DFT results

1. Hf₂TaSe₆ in No. 12, sheet, 2 ML: r²SCAN+SOC theoretical band gap 0.00 eV